monoclinic hafnium dioxide, Os-for-Hf substitution (Os_Hf), charge -1, spin 1/2, about C1 symmetry, nucleus: Hf with 7 O at 2.05 to 2.23 Å, 3.16 Å from the atom with the most spin
functional: DFT-HSE06
remark: hardly checked against measurements for such a metal; the isotropic part lacks core polarization
¹⁷⁷Hf Fermi contact hyperfine interaction: 18.6 MHz
dipolar ¹⁷⁷Hf hyperfine coupling constant T (A∥ = a_iso + 2T): 0.43 MHz